We ran DFT-r2SCAN on the (0001) surface of BaGdO2 (space group R-3m) (ending in half a plane of Ba over O) and found that its surface energy is 0.6 J/m². When the monoclinic Ca2Sb2S5(10-1) surface (space group P2_1/c, #14) (Ca-terminated, with S beneath) is calculated with r²SCAN+rVV10, the surface energy is 0.5 J/m². When the triclinic ordered NiGe0.125Si0.875(01-1) surface (space group P-1, #2) (Ni-terminated, with Si, Si and Ni beneath) is calculated with DFT-r2SCAN, the surface energy is 1.8 J/m². We ran DFT-r2SCAN on the orthorhombic SrCaPt(101) surface (space group Pnma, #62) (SrPt-terminated, with Sr beneath) and found that its surface energy is 0.6 J/m².